{"formula": "NH3 adsorbed on Mo(110) precovered with 5.3 Cl per nm²", "case": "1.12 nm² cell", "xc": "rev-vdW-DF2", "smallest bond length between N of the adsorbate and Mo of the surface [Å]": 2.30, "d_N–H of the adsorbed species [Å]": 1.02}